crystal	symmetry	case	functional	VBM depth below vacuum [eV]	observed
hexagonal GaTe	P6₃/mmc, no. 194	isolated sheet, 4 layers	r2SCAN+D3(BJ)	4.8	GaTe (C2/m): ionisation energy 4.95 eV
Cu2InAlO4	P-3m1	(10-10) surface, 10.8 Å film	r2SCAN+rVV10	4.9	-
Ge2PBr	Pmn21	sheet, 1 layer	DFT (LDA)	5.7	-
B1 PbSe(110)	-	8.7 Å film	DFT-PBE	4.7	-
baddeleyite-type HfO₂(001)	-	7.9 Å film	DFT-PBE	7.2	-
F1 Hf1 N1(110)	F-43m, no. 216	12.7 Å film	AM05	4.8	-
Al4 Ga1 Sb5(100)	Imm2, no. 44	8.7 Å film	vdW-DF2	4.8	-
Ag1 Cl1(10-10)	P6₃mc, no. 186	3.6 Å film	DFT-PBE	5.5	Ag1 Cl1 (Fm-3m): ionisation energy 7.55 eV (UPS)
Si2 Sn1(101)	I4₁/amd, no. 141	12.0 Å film, hydrogen-capped	DFT-r2SCAN	4.5	-
Ge1 Si2 Sn1(11-20)	P3m1, no. 156	4.1 Å film, hydrogen-capped	DFT-PBEsol	5.5	-
6H-PbI₂	P3m1, no. 156	isolated sheet, 1 layer	HSE06@PBE	6.8	-
1T-HfSe₂	-	isolated sheet, 2 layers	HSE06@PBE	5.9	-